Simulation summary

[r2SCAN+rVV10 with HSE06 band edges] Ta(110) [Im-3m]/GaSb(110) [F-43m] stack (remark: this method failed a lab check: a barrier's change between two metals on one substrate): n-SBH = 0.29 eV, p-SBH = 0.33 eV
[r2SCAN with HSE06 band edges] interface between Li and β-Ga2O3(100) (remark: this method failed its lab check): n-SBH = -0.07 eV, p-SBH = 4.25 eV
[r2SCAN with HSE06 band edges] TiSi on diamond(001) (remark: this method failed its lab check): n-SBH = 3.90 eV, p-SBH = 1.40 eV
[r2SCAN with hybrid band edges] amorphous Ta0.7Zr0.3O2.35/GaN (remark: a learned potential made the glass; this method failed a lab check: barrier for electrons): electron injection barrier = 1.293 eV